With r²SCAN+rVV10, we obtain for RbAgCu2I4 in #23 an E_form of -0.5 eV/atom.

Calculations on ZrW3Fe8 in P3m1 with DFT (r2SCAN) yield a number of electrons in occupied 4d states per Zr atom of 3.2, a mean energy of the filled zirconium 4d states measured from the Fermi level of -2.43 eV, a number of electrons in occupied 5d states per W atom of 5.1, a mean energy of the filled tungsten 5d states measured from the Fermi level of -2.43 eV, a number of electrons in occupied 3d states per Fe atom of 6.7 and a mean energy of the filled iron 3d states measured from the Fermi level of -2.71 eV.